DFT results

PBE predicts that 1T-PtSe2 in P-3m1 has a DOS near E_F (about ±0.2 eV) of 0.246 states/eV per atom.

PBE predicts that the (110) InGaSe2 surface in P4/mmm, No. 123 (film thickness 5.7 Å) has a DOS near E_F (about ±0.2 eV) of 0.336 states/eV per atom.

PBEsol predicts that WMo3N4 in P-6m2, No. 187 has a DOS near E_F (about ±0.2 eV) of 0.353 states/eV per atom, a G_VRH of 234.0 GPa, a Young's modulus E in the Hill approximation of 585.3 GPa, a second-order elastic constant C11 of 662.2 GPa, a second-order elastic constant C12 of 242.2 GPa and a second-order elastic constant C13 of 228.7 GPa.

PBE gives the (10-10) surface of δ′-NbN in P63/mmc (5.2 Å film) a DOS near E_F (about ±0.2 eV) of 0.773 states/eV per atom.

r2SCAN predicts that the (11-20) Co2Pd surface in P-3m1, No. 164 (film thickness 6.6 Å) has a DOS near E_F (about ±0.2 eV) of 0.825 states/eV per atom, a spin polarization near the Fermi level of -67.04 % and a largest local spin magnetic moment μ_spin of 2.119 μ_B.

r2SCAN predicts that the (0001) surface of Pb3Sn in P63/mmc (5.6 Å film) (remark: doubtful) has a DOS near E_F (about ±0.2 eV) of 0.500 states/eV per atom.

PBE gives TiB in Pnma a DOS near E_F (about ±0.2 eV) of 0.509 states/eV per atom.

PBE predicts that a slab model of the (0001) surface of Rh3Si2 (around 10 angstroms thick, outermost rhodium swapped out for platinum) has a DOS near E_F (about ±0.2 eV) of 0.275 states/eV per atom.

PBEsol gives a slab model of the (111) surface of GdPt3 (around 9 angstroms thick, outermost gadolinium swapped out for scandium) a DOS near E_F (about ±0.2 eV) of 0.967 states/eV per atom, a spin polarization near the Fermi level of 1.20 % and a largest local spin magnetic moment μ_spin of 6.896 μ_B.

PBE predicts that the (001) TiGeSi surface in C2/c, No. 15 (film thickness 6.5 Å) has a DOS near E_F (about ±0.2 eV) of 0.977 states/eV per atom.

LDA gives the (101) surface of CsMn2P2 in I4/mmm (7.4 Å film) a DOS near E_F (about ±0.2 eV) of 0.505 states/eV per atom, a spin polarization near the Fermi level of -42.86 % and a largest local spin magnetic moment μ_spin of 3.375 μ_B.

PBE predicts that the (100) HfIrSi2 surface in Pmn2_1, No. 31 (film thickness 8.1 Å) has a DOS near E_F (about ±0.2 eV) of 0.435 states/eV per atom.

PBE predicts that the (111) TaRu3 surface in Pm-3m, No. 221 (film thickness 4.5 Å) has a DOS near E_F (about ±0.2 eV) of 1.169 states/eV per atom.

r2SCAN gives MnP-type nickel germanide a DOS near E_F (about ±0.2 eV) of 0.305 states/eV per atom.

r2SCAN predicts that the (11-20) surface of Ta2W2CN3 in P3m1 (7.3 Å film) has a DOS near E_F (about ±0.2 eV) of 0.402 states/eV per atom.

r2SCAN predicts that the (100) WGeSi surface in I4mm, No. 107 (film thickness 8.1 Å) has a DOS near E_F (about ±0.2 eV) of 0.510 states/eV per atom.

PBE gives the (010) CuIn2 surface in C2/m, No. 12 (film thickness 3.5 Å) (remark: doubtful) a DOS near E_F (about ±0.2 eV) of 0.528 states/eV per atom.

PBE+D3(BJ) predicts that a sheet of MoReS2Se2 in Cm (2 layers) has a DOS near E_F (about ±0.2 eV) of 0.451 states/eV per atom.

PBEsol gives a slab model of the (10-10) surface of NbMo2 (approximately 12 Å thick, {211} in cubic notation, with tungsten replacing the outermost molybdenum) a DOS near E_F (about ±0.2 eV) of 0.713 states/eV per atom.

PBEsol gives the (10-10) CV2 surface in P-3m1, No. 164 (film thickness 7.5 Å) a DOS near E_F (about ±0.2 eV) of 1.051 states/eV per atom.

PBE gives the (100) beta-Bi2Pd surface (film thickness 5.0 Å) a DOS near E_F (about ±0.2 eV) of 0.578 states/eV per atom.

PBEsol predicts that the (111) L12 AlCu3 surface in Pm-3m, No. 221 (film thickness 8.5 Å) (remark: doubtful) has a DOS near E_F (about ±0.2 eV) of 0.387 states/eV per atom.

PBE predicts that CuInSe2 in R3m has a DOS near E_F (about ±0.2 eV) of 0.172 states/eV per atom and an avg. Fermi velocity v_F of 2.865 10⁵ m/s.

r²SCAN+rVV10 gives a sheet of MoReS4 in C2/m (2 layers) a DOS near E_F (about ±0.2 eV) of 0.437 states/eV per atom.